1. SrAg2AuGa4 (I4/mmm, No. 139): MACE-MPA-0 (machine-learned potential) volume per atom 21.8 Å³/atom
2. Cs2K2OsO4 (C2/m, No. 12): MACE-MPA-0 (machine-learned potential) volume per atom 23.2 Å³/atom